Computed values

With ωB97M-V//r²SCAN+rVV10, we obtain for the reaction [C2H3O2]* + MoCp2H2 → H* + [C2H3O2]MoH(C5H5)2* (MoCp2H2 = bis(cyclopentadienyl)dihydridomolybdenum) at a full inhibitor layer of acetic acid (bound by AcOH + OH* → C2H3O2* + H2O; 5.4 per nm²), less one molecule per cell, on a-Al2O3 (7.2 OH/nm²) (1.11 nm² periodic slab model) (remark: not checked against measurements; from a constrained structure, not a true saddle; one patch of a glass that a learned potential made; the reference layer relaxed to a lower form; the slab has a lower form) a ΔE_TS (vs. separated reactants) of 1.18 eV and a surface reaction barrier starting from the adsorbed state of 2.11 eV.
Calculations on HfO2 in the tetragonal P42/nmc phase (ε_xx = ε_yy = -3% referred to the polar phase's (111) plane, this phase's own lowest-energy orientation) with HSE06 on r²SCAN+rVV10 geometries (remark: not checked against measurements; the tetragonal cell is distorted, and is tetragonal only on average) yield a highest occupied level relative to that of the polar Pca2_1 film, aligned at the anions of -0.28 eV and a conduction band minimum relative to that of the polar Pca21 film (aligned at the anions) of 0.24 eV.
Calculations on *CH2CN + *O → *CHCN + *OH on Cu(111) with harmonic transition-state theory on RPBE//rev-vdW-DF2 yield a 200 °C forward rate constant per site at unit coverages, log10(k/s⁻¹) of 3.8, a 300 °C forward rate constant per site at unit coverages, log10(k/s⁻¹) of 5.4, a 400 °C forward rate constant per site at unit coverages, log10(k/s⁻¹) of 6.5 and a log10 of the site-normalized backward rate constant in s⁻¹ at unit coverages, 300 °C of 7.5.
Calculations on adsorbed atomic I on Si-terminated NbSi2(10-12) with detailed balance with unit sticking on rev-vdW-DF2 (remark: this method missed its lab check on binding energies) yield a log10 of the desorption rate constant in s⁻¹ at 200 °C of -15.5, a log10 of the desorption rate constant in s⁻¹ at 300 °C of -10.3 and a log10 of the desorption rate constant in s⁻¹ at 400 °C of -6.7.